At the r2SCAN+rVV10 level, PdBr2F (#71) shows a width of the spectral range with hyperbolic behavior of 0.00 eV, a chroma of 4, a CIE 1976 lightness (L*) of 59, an a* (CIE 1976 L*a*b*) of -3, a b* color value (+ yellow, − blue) of -2 and a total solar absorptance of a smooth, flat surface of 75 %.